First-principles data

[rev-vdW-DF2] decomposition of surface-bound MoCl₄ to surface-bound MoCl₃ and chlorine adatom on Mo(111) (remark: it probably has a faster way to split; the saddle is mainly another motion than the bond's breaking; further bonds break past the saddle): Mo-Cl distance in the transition state (breaking bond) = 2.63 Å, magnitude of the transition state's imaginary frequency (rigid slab) = 32 cm-1, net Bader charge on the adsorbate in the transition state = -1.53 e, zero-point correction to the forward barrier = -0.01 eV